Computed values

r2SCAN run on La3Ir3Sb4 in No. 220 finished: electrons per atom (filled shells, Sb 5s) = 1.6, band centre from the Fermi level (filled shells, Sb 5s) = -9.66 eV, electrons per atom (filled shells, Sb 5p) = 3.4, band centre from the Fermi level (filled shells, Sb 5p) = -3.14 eV
r2SCAN run on Y4PSe3 in No. 65 finished: electrons per atom (filled shells, Y 4d) = 2.1, electrons per atom (filled shells, P 3p) = 3.9, band centre from the Fermi level (filled shells, P 3p) = -3.67 eV, electrons per atom (filled shells, Se 4p) = 4.7, band centre from the Fermi level (filled shells, Se 4p) = -5.02 eV
r2SCAN run on BaZn2In2 in No. 129 finished: electrons per atom (filled shells, Ba 5p) = 6.0, band centre from the Fermi level (filled shells, Ba 5p) = -13.59 eV, electrons per atom (filled shells, Zn 3d) = 10, band centre from the Fermi level (filled shells, Zn 3d) = -7.33 eV, electrons per atom (filled shells, In 5s) = 1.5, band centre from the Fermi level (filled shells, In 5s) = -5.35 eV
r2SCAN run on Mg6ZnBi in Amm2 finished: electrons per atom (filled shells, Zn 3d) = 10, band centre from the Fermi level (filled shells, Zn 3d) = -7.50 eV, electrons per atom (filled shells, Bi 6s) = 1.9, band centre from the Fermi level (filled shells, Bi 6s) = -11.49 eV, electrons per atom (filled shells, Bi 6p) = 4.6, band centre from the Fermi level (filled shells, Bi 6p) = -3.35 eV
r2SCAN run on MnPtZn4 in No. 11 finished: electrons per atom (filled shells, Mn 3d) = 5.7, band centre from the Fermi level (filled shells, Mn 3d) = -3.26 eV, electrons per atom (filled shells, Pt 5d) = 9.3, band centre from the Fermi level (filled shells, Pt 5d) = -3.85 eV, electrons per atom (filled shells, Zn 3d) = 10, band centre from the Fermi level (filled shells, Zn 3d) = -7.94 eV
r2SCAN run on SrAg2Al in No. 166 finished: electrons per atom (filled shells, Ag 4d) = 9.8, band centre from the Fermi level (filled shells, Ag 4d) = -5.30 eV, electrons per atom (filled shells, Al 3p) = 3.0, band centre from the Fermi level (filled shells, Al 3p) = -2.17 eV
r2SCAN+U run on CsCr3O8 in No. 62 finished: electrons per atom (filled shells, Cs 5p) = 6.0, band centre from the valence band top (filled shells, Cs 5p) = -6.32 eV, electrons per atom (filled shells, Cr 3d) = 3.9, band centre from the valence band top (filled shells, Cr 3d) = -3.87 eV, electrons per atom (filled shells, O 2p) = 4.7, band centre from the valence band top (filled shells, O 2p) = -3.01 eV
r2SCAN run on Zr2TiNi4As4 in No. 6 finished: electrons per atom (filled shells, As 4s) = 1.6, band centre from the Fermi level (filled shells, As 4s) = -12.24 eV, electrons per atom (filled shells, As 4p) = 3.8, band centre from the Fermi level (filled shells, As 4p) = -4.44 eV